Computed values

| crystal | system | functional | remark | energy vs. the AbBcBbA BcCaCcB stacking [meV per unit cell] | interlayer distance between facing atomic planes [Å] | electrostatic potential step Δφ across the slab (vacuum above minus below) [mV] |
|---|---|---|---|---|---|---|
| a bilayer of MoSiGeN4 (N-Si-N-Mo-N-Ge-N from the bottom) on WSi2N4 in AbBcBbA AbBcBbA stacking | sites lettered from the bottom, anions in capitals, strained to a common lattice | LDA | not checked against measurements | 44.40 | 3.641 | -563.2 |